When the neutral C interstitial in Ti3AuH3 [No. 223] (pure-element reservoirs, 28-atom supercell) is calculated with HSE06 (remark: doubtful: it includes the strain energy of another functional's geometry), the formation enthalpy is 2.16 eV.